First-principles data

the monazite-type LaPO$_{4}$(001)/Ni(001) interface was studied in r²SCAN+rVV10, where its interlayer distance at the interface equals 1.85 Å.

Within r²SCAN+rVV10, an orthorhombic TiGe$_{2}$(010)/cubic ZrB$_{12}$(111) stack is found to have a work of separation of 3.60 J m⁻², a d$_{min}$ (film–substrate) of 2.17 Å and a work function difference (film minus the substrate) of -1.46 eV.

a hexagonal PdTe(10$\bar{1}$0)/body-centered tetragonal In(101) stack was studied in r²SCAN+rVV10, where its work of separation equals 1.14 J m⁻², its d$_{min}$ (film–substrate) equals 2.72 Å and its work function difference (film minus the substrate) equals 0.99 eV.

Within r²SCAN+rVV10 with HSE06 band edges, CdPSe3 on GeSe is found to have a conduction-band edge of the top layer above that of the bottom layer of -0.670 eV.

R-3m Ti5Al2C3(0001) on I-42d AgInSe2(103) was studied in r²SCAN+rVV10 with HSE06 band edges (remark: this method failed a lab check: a barrier's change between two metals on one substrate), where its Φ$_{Bn}$ equals -0.15 eV and its Φ$_{Bp}$ equals 1.03 eV.

Within r²SCAN+rVV10 with HSE06 band edges, tetragonal PdSe(001) with a cubic MgSe(100) overlayer is found to have a valence-band edge of the film above that of the substrate of -0.52 eV and a conduction-band edge of the film above that of the substrate of 1.11 eV.

Bi in place of Si at the interface of MoSi2(110) on Si(001) (1.12×10¹⁴ per cm²) was studied in HSE06 (remark: a nearly equal site gives another shift; an idealized interface; the same calculation in r2SCAN failed its lab check), where its Φ$_{Bn}$ equals 0.75 eV and its p-type SBH equals 0.40 eV.

half-Heusler TmNiSb(100) with a cubic SrTiO$_{3}$(100) overlayer was studied in r²SCAN+rVV10 with HSE06 band edges (remark: 4f levels left out), where its valence-band edge of the film above that of the substrate equals -3.29 eV and its conduction-band edge of the film above that of the substrate equals -0.33 eV.

Within r²SCAN+rVV10, the FeSi-type CoSi(001)/Tl(0001) interface is found to have a work of separation of 1.52 J m⁻², a work of adhesion (limited to the metal's work of cohesion) of 0.94 J m⁻², a θ$_{c}$ of 0 ° and an interlayer distance at the interface of 2.27 Å.

an orthorhombic ZnSb(100)/tetragonal PbTiO$_{3}$(100) stack was studied in r²SCAN+rVV10, where its work of separation equals 0.37 J m⁻², its d$_{min}$ (film–substrate) equals 2.99 Å and its dipole-induced potential shift at the interface equals -0.58 eV.

Within r²SCAN with HSE06 band edges, a V/AlSb(001) stack (remark: this method failed a lab check: a barrier's change between two contacts on one III–V crystal; this method failed a lab check: a barrier's change between two nitrides or other such compounds on Si or Ge) is found to have a Φ$_{Bn}$ of 1.00 eV and a Φ$_{Bp}$ of 0.57 eV.

Within r2SCAN, an YAg/α-Ga$_{2}$O$_{3}$(0001) stack is found to have an interface energy E$_{int}$ of -5.08 J m⁻².

a hexagonal Hf(0001)/fluorite CaF$_{2}$(111) stack was studied in r²SCAN+rVV10 (remark: this method failed a lab check: work of separation), where its work of separation equals 0.52 J m⁻².

Within r²SCAN+rVV10, a cubic TmAu(110)/zircon-type ZrSiO$_{4}$(110) stack (remark: this method failed a lab check: work of separation) is found to have a work of separation of 1.42 J m⁻².

Within r²SCAN+rVV10, a hexagonal SrPd$_{5}$(10$\bar{1}$0)/hexagonal PdTe(10$\bar{1}$0) stack is found to have a work of separation of 2.13 J m⁻², a d$_{min}$ (film–substrate) of 2.52 Å and a work function difference (film minus the substrate) of 0.37 eV.

Gd on ZnTe(001) was studied in r2SCAN, where its interface energy E$_{int}$ equals -2.41 J m⁻².

Within r²SCAN with HSE06 band edges, Mo on GaAs(001) (remark: this method failed a lab check: a barrier's change between two contacts on one III–V crystal; this method failed a lab check: a barrier's change between two nitrides or other such compounds on Si or Ge) is found to have a Φ$_{Bn}$ of 0.72 eV and a Φ$_{Bp}$ of 0.51 eV. When Mo on GaAs is measured, the Schottky barrier for electrons is 0.8 eV (sputtered contact) and the Schottky barrier for holes is 0.575 eV (p++ heavily doped).

Within r2SCAN, ErSi on GaAs(110) is found to have an interface energy E$_{int}$ of -0.27 J m⁻².

the Al-terminated γ-LiAlO2-type LiAlO$_{2}$(101)/Tl(0001) interface was studied in r²SCAN+rVV10 with HSE06 band edges, where its Φ$_{Bn}$ equals 2.77 eV.

Within r²SCAN+rVV10, a tetragonal ZrO$_{2}$(100)/α-SnWO$_{4}$(010) stack is found to have a work of separation of 0.92 J m⁻², a d$_{min}$ (film–substrate) of 2.05 Å and a dipole-induced potential shift at the interface of -0.95 eV.

Within r²SCAN+rVV10, a rhombohedral CaMgC$_{2}$O$_{6}$(10$\bar{1}$4)/monoclinic MgWO$_{4}$(110) stack is found to have a work of separation of 1.14 J m⁻², a d$_{min}$ (film–substrate) of 2.05 Å and a dipole-induced potential shift at the interface of -0.47 eV.

R-3m Ba3V2O8(0001) on R-3 CaPdF6(01-12) was studied in r²SCAN+rVV10, where its work of separation equals 0.39 J m⁻², its d$_{min}$ (film–substrate) equals 2.52 Å and its dipole-induced potential shift at the interface equals -2.12 eV.

single-layer TiS$_{3}$ contacted by Sn(101) was studied in r²SCAN+rVV10 with HSE06 band edges (remark: this method failed a lab check: a barrier's change between two contacts, against spectra), where its Φ$_{Bn}$ equals 0.225 eV and its Φ$_{Bp}$ equals 0.891 eV.

Within r²SCAN+rVV10 with HSE06 band edges, the rhombohedral SrSn$_{2}$As$_{2}$(0001)/cubic CeO$_{2}$(111) interface (remark: this method failed a lab check: a barrier's change between two metals on one substrate) is found to have a Φ$_{Bn}$ of 0.75 eV and a Φ$_{Bp}$ of 2.73 eV.